Computed values

Q: What does LDA give for CrTaNb2N4 [R-3m, rhombohedral] (with the lattice vectors of TiTaNb2N4)?
A: The mean density of states in a window of roughly ±0.2 eV centred on E_F is 0.476 states/eV per atom, the spin polarisation near the Fermi level is 8.42 % and the maximum local spin moment is 2.198 μ_B.

Task: estimate the HSE06 result for 1T-SnSSe ((0001)-plane biaxial strain: -1%).
Answer: calculated lowest direct bandgap 2.024 eV

Task: estimate the PBE result for ordered AlP0.625As0.375 [Pm, monoclinic] (with the lattice vectors of Ga8P5As3).
Answer: calculated bandgap 1.75 eV

Task: estimate the PBEsol result for Cu3Au-type PtNi3.
Answer: mean atomic volume 11.7 Å³/atom

Q: What does r2SCAN give for AcH2 [Fm-3m, cubic] (-1.5% strain applied along the [111] axis)?
A: The lattice constant a is 5.900 Å, the calculated density is 7.409 g/cm³, the avg. NN distance r_NN is 2.542 Å, the min. Ac–1NN distance is 2.542 Å, the maximum first-shell bond length around actinium is 2.559 Å and the average transverse strain is 0.257 %.
Measurements on unstrained AcH2 (CaF2 type, Fm-3m) find a = 5.67 Å (hydrogen content uncertain, AcH2+x, X-ray diffraction) and a density of 8.35 g/cm³ (hydrogen content uncertain, AcH2+x, X-ray diffraction).

Task: estimate the PBEsol result for Sc3In2N5 [R-3m].
Answer: formation energy from the elements -1.18 eV per atom

Task: estimate the PET-OMat-S (machine-learned potential) result for ordered Cs0.75Rb0.25Cl [Cmmm, orthorhombic].
Answer: softest optical mode frequency at q = 0 (negative if unstable) 26.13 1/cm

Task: estimate the AM05 result for K5Cl4I [R-3m] (at 4 GPa).
Answer: calculated lowest direct bandgap 4.060 eV

Task: estimate the r²SCAN+D3(BJ)-ATM result for Al2Ga4P3As3 [P1, triclinic] (remark: doubtful).
Answer: electron effective mass m* 0.37 mₑ

Task: estimate the PBEsol result for PdNi3 [Cmmm, orthorhombic].
Answer: mean density of states in a window of roughly ±0.2 eV centred on E_F 1.712 states/eV per atom, spin polarisation near the Fermi level -80.51 % and maximum local spin moment 0.798 μ_B

Q: What does PW91 give for TiO2 [P3121, trigonal]?
A: The calculated lowest direct bandgap is 3.370 eV.
Experimentally, TiO2 (anatase, I41/amd) has a smallest direct gap of 3.5 eV.

Task: estimate the PET-OMat-S+D3(BJ) (machine-learned potential) result for CaMg2As2 [P-3m1, trigonal] ((0001)-plane biaxial strain: +1.6%) (remark: without LO-TO splitting).
Answer: maximum zone-center phonon frequency (no LO-TO splitting) 275 1/cm

Q: What does PBE give for ordered Mg0.25Cd0.75O [P3m1, trigonal]?
A: The elastic modulus C33 is 144.5 GPa and the elastic modulus C44 is 20.35 GPa.

Task: estimate the PW91 result for MgPtAs2 [R3m, rhombohedral].
Answer: mean density of states in a window of roughly ±0.2 eV centred on E_F 0.605 states/eV per atom and Fermi velocity averaged over the Fermi surface 4.332 10⁵ m/s

Task: estimate the PBEsol result for Mn3AlC [Pm-3m, cubic] (spins antiparallel between neighbouring (111) planes).
Answer: calculated density 6.333 g/cm³ and avg. NN distance r_NN 2.034 Å

Q: What does LDA give for eta2-AlCu [C2/m, monoclinic] (ε = +2.4% along [001], all other strain components zero)?
A: The mean density of states in a window of roughly ±0.2 eV centred on E_F is 0.204 states/eV per atom, the E(ε) − E(0) is 4.809 meV atom⁻¹ and the uniaxial stress (tension positive) is 4.813 GPa.